First-principles data

compound, symmetry, case, method, energy of formation [eV]
Y₅CS₅, P-1, "neutral yttrium vacancy (site 3 of 3), relative to the pure elements, supercell of 33 atoms", r2SCAN meta-GGA, 4.16
Ba₂MgPd₄Sb₃, P-4m2, "neutral antimony-on-palladium antisite defect (site 1 of 3), relative to the pure elements, supercell of 40 atoms", PET-MAD-S 1.6 (machine-learned potential), 1.60